Calculated properties

Q: What does GGA-PBEsol give for GaAlN2 (P4/nmm) (remark: without LO-TO splitting)?
A: The maximum zone-center phonon frequency (no LO-TO splitting) is 713 1/cm.

Q: What does GGA-PBEsol give for ScRuCoIn (F-43m)?
A: The incompressibility is 160 GPa.

Q: What does GGA-PBEsol give for SrGeO2 (Pmmn)?
A: The incompressibility is 40 GPa.

Q: What does GGA-PBEsol give for KAgTiF6 (P312)?
A: The mean atomic volume is 17.4 A^3/atom.

Task: estimate the GGA-PBEsol result for GeSi8C (R3m) (remark: without LO-TO splitting).
Answer: maximum zone-center phonon frequency (no LO-TO splitting) 721 1/cm

Q: What does SevenNet-l3i5 (machine-learned potential) give for MnGaAl (P4_2/mmc)?
A: The elastic tensor component C44 is 47.33 GPa, the Poisson's ratio (Voigt–Reuss–Hill average) is 0.277, the longitudinal acoustic velocity (polycrystalline average) is 5.727 km/s, the speed of sound (shear waves, polycrystal) is 3.183 km/s and the Debye temperature from elastic constants is 419.4 K.

Task: estimate the LDA result for Li3PTe4 (I-42m) (remark: without LO-TO splitting).
Answer: maximum zone-center phonon frequency (no LO-TO splitting) 412 1/cm

Task: estimate the MACE-MPA-0 (machine-learned potential) result for YMnIr2Al (I-4m2) (remark: not the ground state).
Answer: incompressibility 126 GPa